formula & symmetry & system & method & remark & result \\
\hline
Ba2LuAgO3Te & P4/nmm & - & TASK & - & calculated difference between the minimum direct gap and the fundamental gap with the TASK functional 0.00 eV \\
MgTi3Ta2C6 & C2/m & (10-1) surface & DFT (r2SCAN) & on (10−1), N next to Ta, H to C and Ta & dissociative adsorption barrier of gas-phase NH$_3$ (r2SCAN) 0.08 eV; r2SCAN E$_{act}$ for NH$_3$_ads dissociation 0.94 eV; r2SCAN transition-state energy for NH$_3$ dissociation 0.08 eV \\
Mo$_{31}$SiO$_{47}$N & P1, #1 & - & r²SCAN+U & - & site magnetic moment (max.) 1.71 μ_B; magnetic energy difference ΔE = E$_{other}$ − E$_{FM}$ (lowest-energy other order) -217 meV per magnetic atom \\
GaCuLa4As2F2 & P63/mmc & (0001) slab & DFT (r2SCAN) & - & workfunction 1.6 eV \\